Crystal & Space group & System & experiment & Functional & Remark & Magnetic moment [μB/atom] \\
\hline
CoRh & Pnma & - & - & DFT (r2SCAN) & - & 1.47 \\
Co2Ni3Al3 & Amm2 & at 10 GPa & - & DFT (r2SCAN) & doubtful: it relaxed to a cell whose proportions differ from the given one's by over 8% & 0.40 \\
AuNiO2 & C2/c & - & - & MS-PBEl & - & 0.33 \\
Ba3Co2O6 & I4/mmm & - & - & DFT (r2SCAN) & - & 0.61 \\
CrGe2F6 & P-1 & - & - & hybrid DFT (HSE06) & - & 0.44 \\
Cu2Cr3SbSe8 & R-3m & spins up-up-down & - & DFT (PBEsol) & - & 0.19 \\
nickel & - & -0.75% axial strain in the [111] direction & unstrained Ni (Fm-3m): saturation moment per atom = 0.6 μB (bulk) & DFT (LDA) & - & 0.58 \\
manganese(III) iodide & P63/mcm & moments aligned in the same direction & - & rev-vdW-DF2 & - & 1.00 \\
MnFe2B4 & Immm & - & - & SCAN+rVV10 & - & 0.76 \\
Mn2Pt & P-3m1 & under an applied pressure of 20 GPa & - & DFT (LDA) & - & 1.80 \\
Sr2V2O5 & Pmmm & - & - & DFT (PBEsol) & - & 0.08 \\
NbFe2 & Fd-3m & - & - & DFT (PBEsol) & - & 0.55 \\